InGaZnO4 (amorphous), reaction Ga-O + HBr → Ga-Br + H-O of one molecule with one Ga-O bond, at one 1.89 Å bond picked as typical, with the attacked Ga bonded to 5 O, and the leaving O to 2 Ga, 1 Zn and 1 In at angles of 97°, 99° and 136° to the bond, in the product
functional: r2SCAN+rVV10
remark: a learned potential made the glass; other bonds change too; the molecule falls apart with no barrier; the attacked bond doesn't fully break
Bader charge of the attacked Ga: 1.93 e
Bader charge of the leaving O: -1.32 e
Bader charge of the molecule's Br: -0.59 e
Bader charge of the transferred H: 0.62 e

GaN, complex of Ca substituting for Ga and Fe substituting for Ga, charge +1, spin 5/2, about Cs symmetry, nucleus: N with 3 Ga at 1.97 Å and 1 Ca at 2.31 Å, 5.3 Å from the atom with the most spin
functional: DFT-HSE06
remark: the ground state is unsure
isotropic ¹⁴N hyperfine coupling a: 5.31 MHz
axial ¹⁴N hyperfine coupling b (A∥ = a + 2b): 7.06 MHz
quadrupole coupling eQVzz/h of ¹⁴N: 3.97 MHz
field-gradient asymmetry η: 0.02
net spin on the atom (in its Voronoi cell): 0.746 electrons
net s spin on the atom (in its PAW sphere): 0.019 electrons

amorphous SiO2 with 4.1 F per nm², etch step (*O)SiF3 + H(g) → *O• + SiHF3(g) (H• breaking the last Si-O back bond, from the Si side; once the site has reacted with 2 HF), at a site where one Si atom starts bonded to F at 1.56, F at 1.57, F at 1.57, O at 1.60 Å, 1.45 nm² cell
functional: transition-state theory on RPBE//r2SCAN+rVV10
remark: r2SCAN+rVV10 missed its lab check on barriers; one patch of a glass that a learned potential made; one site of one small amorphous model; other bonds change too; semilocal DFT tends to lower or remove radicals' barriers; the surface is metastable, as it has a lower form
log10 of the rate of crossing the barrier in s⁻¹ (from the gas at 1 Torr, per free site, 25 °C): -28.4
log10 of the rate of crossing the barrier in s⁻¹ (from the gas at 1 Torr, per free site, 250 °C): -14.0
log10 of the rate of crossing the barrier in s⁻¹ (from the gas at 1 Torr, per free site, 600 °C): -6.4

the gas-phase abstraction Ga(C2H5)3 + CF3 → Ga(CH3CH)(C2H5)2 + CHF3
functional: r2SCAN-D4//ωB97X-D3(BJ)
reaction enthalpy at 298 K: -49.2 kJ/mol

surface reaction SiHCH3_ads → CH3_ads + SiH_ads on Mo5Si3(110), Si termination
functional: rev-vdW-DF2
remark: not checked against measurements
reaction energy (each species adsorbed separately): 0.24 eV

gas-phase reaction Mo(N(CH3)2)4 + Si(NH2)4 → Mo(NHSi(NH2)3)(N(CH3)2)3 + HN(CH3)2, second reactant: a molecular model of an amino group; surface modeled: silicon nitride
functional: r2SCAN-D4//ωB97X-D3(BJ)
remark: not checked against measurements; another of the model's groups binds in the highest saddle, which may lie too low
activation enthalpy at 298 K (from separated reactants, singlet path): 28.4 kJ/mol

orthorhombic ZrSi2 in Cmcm, F_{i} migration
functional: PBEsol on rescaled r2SCAN geometries
remark: not checked against measurements
migration barrier for diffusion in three dimensions (without zero-point energy): 1.24 eV
migration barrier for diffusion in three dimensions (with zero-point energy from r2SCAN): 1.22 eV

monoclinic HfO2, complex of Ti substituting for Hf and Zr substituting for Hf, charge +1, spin 1/2, about C1 symmetry, nucleus: Zr with 7 O at 2.03 to 2.24 Å, part of the defect, 2.24 Å from the atom with the most spin
functional: PBEsol on HSE06 geometries
net spin on the atom (in its Voronoi cell): -0.010 electrons

bare Ag(111) surface, ordered monolayer of the carboxylic acid C13H10O2 (R-COOH → RCOO* + ½ H2, R = biphenyl-4-yl), areal density 4.63 nm⁻², 2-molecule supercell
functional: BEEF-vdW on rev-vdW-DF2 geometries
remark: this kind of calculation missed its lab check; such changes were mostly too negative
change in work function on coating: -0.65 eV

gas-phase reaction Hf(MeCp)2(CH3)2 + cyclo[OSiH2OSiH2] → Hf(OSiH2OSiH2(cyclo[C(CH3)CHCHCHCH]))(MeCp)(CH3)2, second reactant: a molecular model of a siloxane ring of two Si; surface modeled: silica
functional: PBE0-D3(BJ)//ωB97X-D3(BJ)
remark: not checked against measurements
reaction enthalpy at 298 K: -58.2 kJ/mol

Si, complex of a Se substitutional and an interstitial H atom, charge 0, spin 1/2, about C3v symmetry, nucleus: H with 1 Si at 1.53 Å, part of the defect, 5.96 Å from the atom with the most spin
functional: r2SCAN on HSE06 geometries
remark: the cell is far too small for this state
isotropic ¹H hyperfine coupling a: 9.84 MHz
axial ¹H hyperfine coupling b (A∥ = a + 2b): 0.08 MHz
net spin on the atom (in its Voronoi cell): 0.004 electrons

h-BN in P63/mmc, complex of a B-on-N antisite and C substituting for N, at the measured lattice, charge -1, atom: N with 3 B at 1.40 to 1.45 Å, 2.6 Å from the defect
functional: DFT-r2SCAN
Bader charge of N (ground state): -2.23 e
change in the Bader charge of N (from the perfect crystal): -0.01 e

N:HfO2 (antipolar Pbca, N on 3.12% of anion sites, compensating V_O on 1.56% of O sites), in-plane lattice fixed to that of the (111)-oriented polar phase under 0% biaxial strain, own lowest-energy orientation, Hf32O61N2 supercell
functional: r2SCAN+rVV10
effective coordination number of Hf: 6.8
mean bond length of Hf: 2.134 Å
effective coordination number of O: 3.4
mean bond length of O: 2.133 Å
effective coordination number of N: 3.8
mean bond length of N: 2.116 Å

Pd at the coincidence interface of Ru(0001) with O-terminated α-quartz SiO2(0001), one solute atom per 0.82 nm², matched at 13:4 surface cells, rotated by 13.9°, SiO2 strained by -0.9% and -0.9%
functional: DFT-r2SCAN
remark: this method missed its lab check; an idealized interface, with no sites tried inside the SiO2; the fracture surfaces are metastable; the bare oxygen-rich face may have a lower form
Rice-Wang change in the work of separation per solute atom (negative if embrittling) (solute on the Ru fracture surface): -0.13 eV
change in the work of separation per area (solute on the Ru fracture surface): -0.03 J/m²

GaN in the flat-layer P6_3/mmc-type hexagonal structure (planarity imposed), with Zn on 8.33% and Zr on 8.33% of cation sites, epitaxially strained to the (0001) plane of the wurtzite phase at +2% biaxial strain, single Ga40Zn4Zr4N48 SQS
functional: DFT-r2SCAN
remark: not checked against measurements
lattice constant a: 3.295 Å
lattice constant c: 4.887 Å

monoclinic ZrO2 in P21/c, Cd on Zr's site, charge -1, spin 1/2, about C1 symmetry
functional: DD-PBE0 on HSE06 geometries
remark: this charge is never the stable one
net spin on all the Cd atoms: 0.02 electrons
net spin on all the O atoms: 1.01 electrons
net spin on all the Zr atoms: -0.03 electrons